crystal	symmetry	method	bulk modulus [GPa]
MgAg2HfSe4	I-4	GGA-PBEsol	53